DFT results

crystal; case; theory; remark; E_opt (vertical), electron photoionization to the conduction band from charge 0 [eV]
baddeleyite-type hafnium oxide; N_{i}, total magnetic moment 0 μB for q = +1 and 1 μB for q = 0, metastable configuration at q = +1; DD-r2SCAN; "a lower electronic state was found; such values missed their lab check"; 6.07